1. InSiTe2S in C2, under 2 GPa pressure: HSE06+D3(BJ) (remark: without LO-TO splitting) highest optical phonon frequency at Γ 559 cm-1
2. Ca2LaRuO6 in P-1: SevenNet-l3i5+D3(BJ) (machine-learned potential) (remark: not the ground state; doubtful; without LO-TO splitting) highest optical phonon frequency at Γ 682 cm-1
3. La2PtTe in R-3m: BEEF-vdW (remark: without LO-TO splitting) highest optical phonon frequency at Γ 133 cm-1
4. Ca3SiO in Imma: r²SCAN (remark: without LO-TO splitting) highest optical phonon frequency at Γ 394 cm-1